Simulation summary

Q: What does transition-state theory on r2SCAN+rVV10 give for the reaction B-O + H2 → B-H + H-O of one molecule with one B-O bond in borophosphosilicate glass (Si28B6P4O75, B:P:Si = 3:2:14) (at one 1.37 Å bond between the attacked B (bonded to 3 O) and the leaving O (bonded to 1 B and 1 Si, bond angle 129°), selected for its low transition state) (remark: not checked against measurements; the glass is a bond-switching model; the highest of 2 saddles; no tunnelling or back reaction)?
A: The log10 of the prefactor in s⁻¹ (including the zero-point term, 25 °C) is 12.9, the log10 of the rate constant in s⁻¹ (once the molecule is beside the bond, 400 °C) is 2.2, the log10 of the rate per bond in s⁻¹ (in equilibrium with the gas at 1 bar, 400 °C) is -7.2, the log10 of the prefactor in s⁻¹ (including the zero-point term, 400 °C) is 12.4, the log10 of the rate constant in s⁻¹ (once the molecule is beside the bond, 900 °C) is 6.3 and the log10 of the rate per bond in s⁻¹ (in equilibrium with the gas at 1 bar, 900 °C) is -1.4.

Q: What does HSE06 on r2SCAN geometries give for an O atom (bonded to 1 In and 3 Zn; to 4 Zn without the defect; 3.84 Å from the defect) at interstitial H (charge -1; as a hydroxyl; nearest metals Zn at 2.0 Å, Zn at 2.2 Å, Zn at 2.6 Å, In at 2.6 Å and Zn at 2.7 Å) in amorphous InZnO_x (In/Zn = 1/3) (remark: such values missed their lab check; a learned potential made the glass; it may ionize in a larger cell; metals trap two of the electrons, and in HSE06 such forms are almost never as stable as charge +1)?
A: The quadrupole coupling C_Q of ¹⁷O is 3.50 MHz.

Q: What does B2GP-PLYP-D3(BJ)//ωB97X-D3(BJ) give for gaseous Ni(MeCp)H (name: hydrido(methylcyclopentadienyl)nickel) (remark: not checked against measurements; the double hybrid and the other functionals disagree)?
A: The vertical electron affinity is 1.64 eV and the adiabatic electron affinity is 1.83 eV.

Task: estimate the rev-vdW-DF2 result for an adlayer of SiH3 on Si-terminated Mo3Si(110) (1.35 nm² cell) (remark: not checked against measurements; lies above a mixture of thinner and denser layers in rev-vdW-DF2).
Answer: mean formation energy per adsorbate (7.4 per nm², against SiH4(g) and H2(g)) -0.44 eV

Task: estimate the rev-vdW-DF2 with HSE06 band edges result for a Sc-for-Zn substitution in zinc(II) oxide (each chemical potential set to the energy per atom of the pure element) (remark: not checked against measurements).
Answer: formation energy with Fermi level in mid gap -5.25 eV and most stable charge with Fermi level in mid gap 1 e

Q: What does r2SCAN+rVV10 give for one He atom in ZrO2 with an amorphous structure (at the top of the barrier for crossing a ring of 4 Zr and 4 O at one periodic cell's bottleneck, centred 1.54 Å from the nearest atom of the undisturbed structure, closest gas–glass contact He–O 1.93 Å) (remark: a learned potential made the glass; bonds of the glass change)?
A: The harmonic wavenumber of the guest with the glass held still (highest mode) is 940 cm-1 and the harmonic wavenumber of the guest with the glass held still (2nd highest mode) is 670 cm-1.

Q: What does HSE06-D3(BJ)//r2SCAN+rVV10 give for (dimethylamino)trimethylsilane adsorbed on amorphous TiO2 with 4.1 OH per nm² (1.46 nm² cell) (remark: not checked against measurements; one patch of a glass that a learned potential made)?
A: The molecular adsorption energy (negative if bound) is -1.28 eV.

Q: What does r2SCAN give for the γ-line for a rigid shift of 1/3[-12-10] on the (10-11) plane of beryllium (P63/mmc) (remark: not checked against measurements)?
A: The unstable stacking fault energy (also relaxed sideways) is 1690 mJ/m² and the fraction of the slip at the energy's maximum (also relaxed sideways) is 0.5.

Task: estimate the r2SCAN result for amorphous In-Zn-O (In:Zn = 1:1) containing one interstitial O2 molecule (site beside a cavity, triplet O2 when q = 0, no metal–O bond at either end, n-type limit with EF at the CBM, vs. O2 gas) (remark: a learned potential made the glass; not checked against measurements, and a related check on crystals missed; without dispersion; one site in one model).
Answer: formation energy (charge 0) 0.47 eV and formation energy (charge -1) 0.21 eV

Q: What does PBEsol ΔSCF on r2SCAN+rVV10 geometries give for a surface Si atom (bonded to F and 2 Si, and to F of the adsorbate; 1.4 Å below the adsorbate-free surface's top heavy atom; one of 2 alike) beside reacted F2 (split into 2 × F (on Si)) on (2×1)-reconstructed Si(100) surface with each dimer atom capped by one F (at a coverage of 0.85/nm²) (remark: other products may be lower)?
A: The core-level Si 2p3/2 binding energy (from the vacuum level of the adsorbate-free surface, calibrated to one measured line) is 107.62 eV and the core-level Si 2p3/2 binding-energy shift (relative to the substrate's own line) is 1.98 eV.

Q: What does r2SCAN+rVV10 give for OH adsorbed on bare Mo(110) (coverage 0.89 per nm², intact)?
A: The deformation energy of the surface is 0.13 eV, the deformation energy of the adsorbate is 0.01 eV, the interaction energy of the deformed adsorbate and surface is -4.64 eV, the nonlocal dispersion term of the adsorption energy is -0.14 eV, the zero-point energy change on adsorption is 0.13 eV and the highest harmonic wavenumber of the adsorbate is 3770 cm-1.

Q: What does HSE06 (partly with r2SCAN force constants) + T-matrix and Boltzmann transport give for a La-for-Si substitution in beta-carborundum (defects of charge -1, ignoring scattering from mobile carriers) (remark: the same calculation in r2SCAN missed its lab check on dopants that give free carriers; the defect's scattering is probably a little low; may not be converged in the phonon mesh; rough, as it's largely extrapolated to long waves; from a small supercell, whose images affect the defect strongly)?
A: The lattice thermal conductivity at 300 K (1e21 defects/cm³) is 47.2 W/(m K).

Task: estimate the HSE06 (partly with r2SCAN force constants) + T-matrix and Boltzmann transport result for the Mg interstitial in gallium(III) phosphide (defects of charge +2 at 1 × 10²⁰ cm⁻³, no scattering by free electrons or holes) (remark: the same calculation in r2SCAN missed its lab check on dopants that give free carriers; the defect's scattering is probably a little low).
Answer: mean phonon-defect scattering rate from the force-constant change alone (0.5 THz) 0.0022 ns⁻¹, mean phonon-defect scattering rate from the force-constant change alone (1 THz) 0.049 ns⁻¹, mean phonon-defect scattering rate from the force-constant change alone (1.5 THz) 0.41 ns⁻¹, mean phonon-defect scattering rate from the force-constant change alone (2 THz) 2.5 ns⁻¹ and mean phonon-defect scattering rate from the force-constant change alone (3 THz) 57 ns⁻¹

Q: What does r2SCAN with semicore states give for an O atom (bonded to 1 In, 1 Ga and 2 Zn at 1.84 to 2.15 Å) in a-InGaZnO4 at a low density of 5.53 g/cm³ (quenched, defect-free, sample ID 3) (remark: such values missed their lab check; a learned potential made the glass; the sign means little, as η is near 1)?
A: The quadrupole coupling C_Q of ¹⁷O is 2.65 MHz.

Task: estimate the r2SCAN+rVV10 result for the etch step (*Ge)2(*GeH)Si(OH) + H2O(g) → (*Ge)(*GeH)Si(OH)2 + *GeH (H2O breaking the Si-Ge back bond) on dimerized Si0.5Ge0.5(100)-(2×1) with all dimer atoms singly capped by hydrogen (Si center, neighbors before reaction O (1.66 Å), Ge (2.39 Å), Ge (2.39 Å) and Ge (2.46 Å), scission of the 2.39 Å bond, 1.22 nm² cell) (remark: this method missed its lab check on barriers; one random arrangement of the alloy).
Answer: activation barrier (from the adsorbed state) 1.42 eV, transition-state energy (relative to the separated reactants) 0.89 eV and reverse barrier 1.27 eV

Q: What does HSE06 give for polar orthorhombic ZrO2 whose cation sites are 6.25% Y and 3.12% Ge, with 1.56% of the O sites vacant to compensate (zero stress, single Zr29Y2GeO63 SQS, single domain, axis 1 ∥ long axis, axis 3 ∥ P (fluorite reference)) (remark: not checked against measurements; functionals disagree widely)?
A: The piezoelectric constant e33 is -0.74 C/m².

Q: What does HSE06 on r2SCAN geometries give for an In atom (with a share of the trapped electrons; neighbours O at 2.15, 2.20, 2.24, 2.25 and 2.27 Å; nearest metal In at 3.13 Å; 1.78 Å from the defect) at an O vacancy (charge 0; the missing O was bonded to 3 In; nearest metals In at 1.8 Å, In at 1.8 Å, In at 2.1 Å, Ga at 3.6 Å and Zn at 3.7 Å) in amorphous In-Ga-Zn-O (In:Ga:Zn = 3:1:2) (remark: such values missed their lab check, which had only other elements; a learned potential made the glass)?
A: The quadrupole coupling C_Q of ¹¹⁵In is -104 MHz and the field-gradient asymmetry η is 0.83.

Q: What does r2SCAN-D4//ωB97X-D3(BJ) give for gaseous Ni(iPr-amd)⁻ (singlet, rearranged, anion of: (N,N'-diisopropylacetamidinato)nickel) (remark: lacks the spin-orbit correction)?
A: The electronic energy of the triplet relative to the singlet is 0.00 eV.

Task: estimate the HSE06 + Boltzmann transport with a constant mean free path result for silver monoxide (P42/mmc) (r2SCAN-relaxed structure) (remark: the same calculation in r2SCAN missed its lab check).
Answer: ordinary weak-field Hall coefficient at 295 K (negative if electron-like) (field along a) -3.86 ×10⁻¹⁰ m³/C, ordinary weak-field Hall coefficient at 295 K (negative if electron-like) (field along c) 2.82 ×10⁻¹⁰ m³/C and ordinary weak-field Hall coefficient at 295 K (negative if electron-like) (averaged over directions) -1.64 ×10⁻¹⁰ m³/C

Task: estimate the r2SCAN+rVV10 result for the reaction Et* → CH2=CH2* + H* (ligand's decomposition on a metal; following C2H6 → Et* + H) on adsorbate-free Ru(0001) (1.01 nm² slab cell) (remark: not checked against measurements).
Answer: reaction energy -0.28 eV and reaction energy (to the product, at the best site found) -0.50 eV

Q: What does HSE06 on r2SCAN+rVV10 geometries give for monoclinic (P21/c) ZrO2 with Al on 6.25% of the cation sites, Ge on 3.12% of the cation sites and compensating vacancies on 1.56% of the O sites (stress-free, one quasi-random Zr29Al2GeO63 cell) (remark: not checked against measurements; the polar phase is strongly distorted)?
A: The highest filled level relative to the polar Pca21 phase's (aligned at the anions) is 0.09 eV and the lowest empty level relative to the polar Pca21 phase's (aligned at the anions) is -0.04 eV.

Q: What does harmonic transition-state theory on r2SCAN+rVV10//rev-vdW-DF2 give for decomposition of adsorbed SiCl(CH3)2 to adsorbed SiClCH3 and adsorbed CH3 on the W(110) surface (remark: the same calculation in rev-vdW-DF2 missed its lab check on barriers; further bonds break past the saddle)?
A: The log10 of the forward rate constant in s⁻¹ (200 °C) is 7.3, the log10 of the forward rate constant in s⁻¹ (300 °C) is 8.3, the log10 of the forward rate constant in s⁻¹ (400 °C) is 9.0 and the log10 of the backward rate constant in s⁻¹ (300 °C, per site at unit coverages) is 5.7.

Task: estimate the PBEsol + Boltzmann transport with a constant relaxation time result for PdBi (Cmc21) (r2SCAN structure, axes b < a < c) (remark: the same calculation in r2SCAN missed its lab check on Hall coefficients for a constant mean free path).
Answer: ordinary weak-field Hall coefficient at 295 K (negative if electron-like) (field along a) 0.326 ×10⁻¹⁰ m³/C, ordinary weak-field Hall coefficient at 295 K (negative if electron-like) (field along b) 0.721 ×10⁻¹⁰ m³/C, ordinary weak-field Hall coefficient at 295 K (negative if electron-like) (field along c) 3.10 ×10⁻¹⁰ m³/C and ordinary weak-field Hall coefficient at 295 K (negative if electron-like) (averaged over directions) 1.38 ×10⁻¹⁰ m³/C

Q: What does LAK give for Ge1 Lu1 Ni1 (Pnma) (relaxed using the r2SCAN functional, b the shortest axis and c the longest)?
A: The product ρλ of resistivity and mean free path (constant mean free path, along a) is 19.0 ×10⁻¹⁶ Ω m², the product ρλ of resistivity and mean free path (constant mean free path, along b) is 10.6 ×10⁻¹⁶ Ω m², the product ρλ of resistivity and mean free path (constant mean free path, along c) is 25.9 ×10⁻¹⁶ Ω m² and the product ρλ of resistivity and mean free path (constant mean free path, from the conductivity's mean over directions) is 16.2 ×10⁻¹⁶ Ω m².

Task: estimate the r2SCAN result for a Zn atom (bonded to 4 O; to 5 O without the defect; 2.57 Å from the defect) at an O vacancy (charge 0; the missing O was bonded to 1 In, 1 Ga and 2 Zn; nearest metals Ga at 1.6 Å, Zn at 1.7 Å, In at 2.4 Å, Zn at 2.6 Å and Zn at 3.3 Å) in amorphous In-Ga-Zn-O (In:Ga:Zn = 1:1:4) (remark: such values missed their lab check; a learned potential made the glass).
Answer: quadrupole coupling C_Q of ⁶⁷Zn -18.0 MHz and field-gradient asymmetry η 0.65

Q: What does PBEsol ΔSCF on r2SCAN+rVV10 geometries give for a Br atom (in Br3Hf; bonded to Hf; accepting an H bond from O; Br-Hf 2.61 Å) of the adsorbed product of the step O-H* + HfBr4 → O-HfBr3* + HBr on hydroxylated α-Al2O3(0001), with 15.3 bridging OH per nm² (coverage 0.73 per nm²) (remark: not checked against measurements; the product may have lower forms)?
A: The core-level Br 3d5/2 binding-energy shift (relative to Br bonded to Hf in gaseous HfBr4) is -3.43 eV.

Task: estimate the ωB97M-V//ωB97X-D3(BJ) result for the gas-phase dissociative ionization e⁻ + Hf(NH2)(NMe2)3 → Hf(NMe2)3⁺ + NH2 + 2 e⁻ (remark: not checked against measurements).
Answer: thermochemical threshold energy at 0 K 9.92 eV

Task: estimate the r2SCAN result for the (42-61) twin boundary of MoP in its WC-type structure (remark: not checked against measurements).
Answer: grain boundary energy 1.818 J/m² and excess volume per area 0.30 Å

Q: What does scalar-relativistic r2SCAN give for an isolated pair of neutral Rh and Te atoms (lowest electronic state found, positive if the Te end is positive)?
A: The dipole moment (1.4 Å apart) is 0.28 D, the dipole moment (1.5 Å apart) is -0.02 D, the dipole moment (1.6 Å apart) is -0.28 D, the dipole moment (1.8 Å apart) is -0.61 D, the dipole moment (2 Å apart) is -1.76 D and the dipole moment (2.2 Å apart) is -2.14 D.

Task: estimate the LC-ωPBE-D3(BJ)/SMD//B3LYP-D4 result for aqueous V-O scission with HF2⁻ as the etching species (VO(OH)2-OVO(OH)2 cluster for V2O5) (explicit solvation by 3 further H2O, 1 mol dm⁻³ etchant, mechanism in which the metal first coordinates the new ligand) (remark: this method missed its lab check; the change with temperature is unreliable; the metal has fewer neighbors than in many solids, so may react far more easily than its film; the metal may hold too few waters; ωB97M-V's barriers on metals are below measured ones; forms with a further bridge, which can be much lower, were left out).
Answer: log10 of the Eyring rate per bond in s⁻¹ (80 °C, 1 mol/L of etchant) 3.9

Q: What does rev-vdW-DF2//r2SCAN+rVV10 give for atomic F adsorbed on α-quartz SiO2(0001) with 9.7 F per nm² (surface coverage 0.70 /nm²) (remark: not checked against measurements; a bond of the surface opens)?
A: The adsorption energy (negative if bound) is -1.05 eV and the adsorption energy (against half a free F2 molecule) is 0.13 eV.

Q: What does PBE0-D3(BJ)//ωB97X-D3(BJ) give for the reaction AlH(PH3)(g) → Al(PH3)(g) + H(g) (remark: not checked against measurements)?
A: The bond dissociation energy at 0 K is 2.80 eV.